Mg_Co at the CoSi2(111) (Si-terminated)/bilayer-graphene coincidence interface, most stable site, one solute atom per 1.10 nm², matched at 3:7 surface cells, rotated by 10.9°, graphene strained by 0.1% and 0.1%
functional: r²SCAN+rVV10
remark: an idealized interface, with no sites tried inside the graphene
nearest C neighbor distance of the Mg solute: 2.40 Å
nearest Si neighbor distance of the Mg solute: 2.62 Å
nearest Co neighbor distance of the Mg solute: 2.82 Å
Bader charge of the Mg solute: 1.63 e
V_Vor(Mg solute): 17.2 Å^3